First-principles data

At the r2SCAN+SOC level, the (100) surface of ThSbTe [P4/nmm] (10.9 Å film) shows a theoretical band gap of 0.0 eV.

According to vdW-DF-cx, a (010) slab of Mg2Be4P3N [Cm, #8] (3.5 Å thick) has a CBM depth below vacuum of 2.9 eV.

When undoped Si3N4 (amorphous) is measured, the band gap is 5.0 eV (stoichiometric). According to DFT-PBE, S substituting for N (site 1 of 2) in beta-Si3N4 [P63/m] (1 in 24) has a theoretical largest spacing between adjacent energy levels near the Fermi level of 2.838 eV and a theoretical E_LUMO − E_HOMO of 0.202 eV.

At the MACE-MPA-0 (machine-learned potential) level, a (001) slab of ordered Hf0.5Ti0.5O2 [C2/m, #12] (14.4 Å thick) shows a γ_surf of 1.6 J/m^2.

At the DFT-PBE level, Zn4SO3 [P3m1, #156] shows a V/N of 14 Å³ per atom.

According to DFT (LDA), a (11-20) slab of GaAlNAs [P3m1, #156] (5.3 Å thick) has a valence band maximum below the vacuum level of 5.1 eV.

According to DFT-PBEsol, a (11-20) slab of RuCoNi [P3m1, #156] (3.8 Å thick) has a workfunction of 4.5 eV.

At the MEAM (force field) level, TiNi3Al2 [P-3m1, #164] shows a bulk modulus of 164 GPa.

According to rev-vdW-DF2, ZrPtS2Se2 [Pm, #6] (remark: without LO-TO splitting) has a highest Γ-point phonon frequency of 376 cm^-1.

At the DFT-PBE level, neutral Sb_In in ordered Ga0.5In0.5Sb [P3m1, #156] (36-atom supercell) (remark: doubtful) shows a net spin magnetic moment per cell of 0.253 μB and a largest atomic spin magnetic moment of 0.033 μB.

At the r2SCAN+rVV10 level, a sheet of ordered ThSe0.5S2.5 [Pm, #6] (2L) (remark: doubtful) shows a valence band maximum below the vacuum level of 6.4 eV.

According to DFT-PBE, the (110) surface of Fe3Ni2 [I4/mmm] (5.3 Å film) has a workfunction of 4.5 eV.

At the PBE+D3 level, a (11-20) slab of ordered AlP0.5As0.5 [R3m, #160] (17.7 Å thick) shows a CBM depth below vacuum of 4.4 eV.

According to PET-OMAD-S+D3(BJ) (machine-learned potential), a (11-20) slab of InGaAsSb [P3m1, #156] (4.3 Å thick) has a γ_surf of 0.7 J/m^2.

According to MACE-MPA-0 (machine-learned potential), a (11-20) slab of Co2AlSi2 [P-3m1, #164] (5.8 Å thick) has a γ_surf of 1.6 J/m^2.

At the r2SCAN+D3(BJ) level, P_Se (next to 3 Hf) in HfTiS2Se2 [P3m1, #156] (1 of 8 replaced) shows an a of 3.582 Å, a c-axis length of 11.66 Å, a doped-site bond distance d_avg, averaged over the 3 nearest neighbours of 2.542 Å and a relative variation of the volume per atom of -2.476 %.

At the RPBE level, a (0001) slab of D019 NbCo3 (4.1 Å thick) shows a DOS near EF (about ±0.2 eV) of 1.936 states/eV per atom.

At the DFT-PBE level, YScInN3 [Amm2, #38] shows a D_calc of 5.247 g/cc, a mean distance to the closest neighbouring atom of 2.186 Å, an a of 4.805 Å, a b-axis lattice constant of 11.53 Å, a c-axis length of 6.644 Å and an avg. distance from Sc to its 5 NNs of 2.257 Å.

At the MACE-MPA-0+D3(BJ) (machine-learned potential) level, Sb substituting for Si in Zn2SiO4 [I-42d] (1 in 4) shows a substitution energy E_sub of 5.6 eV.

According to DFT-r2SCAN, Ba4Zr2SnPbO12 [I4/mmm, #139] (remark: doubtful) has a directionally averaged hole effective mass (harmonic mean) of 1.952 m0.

According to MACE-MPA-0 (machine-learned potential), 3C-silicon carbide [F-43m, #216] has a mixing energy relative to C and Si in the Fd-3m structure of -277.9 meV atom⁻¹.

According to DFT-PBE, a (100) slab of TiRuO4 [P-42_1m, #113] (4.7 Å thick) has a DOS near EF (about ±0.2 eV) of 1.002 states/eV per atom.

According to DFT-PBE, the (110) surface of L10 NiPt [P4/mmm] (7.7 Å film) has a workfunction of 5.2 eV.

According to r2SCAN+D3(BJ)-ATM, neutral V_Zn (4-fold site) in NaScZn4N4 [P2/m, #10] (30-atom host supercell, chemical potentials taken from the elemental phases) (remark: doubtful: it includes the strain energy of another functional's geometry) has a formation energy of 2.5 eV.

According to DFT-PBE, a (0001) film of Ag (elemental silver) (~7 Å thick, outermost Ag replaced by Au) has a workfunction of 5.2 eV.

At the PET-OMat-S (machine-learned potential) level, LiAg3Be4P4 [I4mm, #107] shows a V/N of 14 Å³ per atom.

According to DFT-r2SCAN, CdZn5Te6 [P1, #1] has an a of 4.370 Å, a b-axis lattice constant of 7.584 Å and a c-axis length of 11.58 Å.

At the SevenNet-l3i5 (machine-learned potential) level, Li4AlGa3O8 [P1, #1] shows a V/N of 11 Å³ per atom.

At the DFT-PBE level, Al_Sn in a sheet of SnMgTiTe4 (1 of 4 replaced) (remark: doubtful) shows a workfunction of 4.8 eV.

At the DFT-PBE level, neutral W_Ir in WRuIr2O8 [Cmmm, #65] (24-atom host supercell, chemical potentials taken from the elemental phases) shows a formation energy of -3.2 eV.

At the PBE+D3(BJ) level, a (0001) slab of LiMg2 [P6_3/mmc, #194] (7.6 Å thick) shows a workfunction of 3.8 eV.

At the r2SCAN+D3(BJ) level, NbW3S4Se4 [Cm] shows a mean interlayer spacing ⟨d⟩ of 6.294 Å.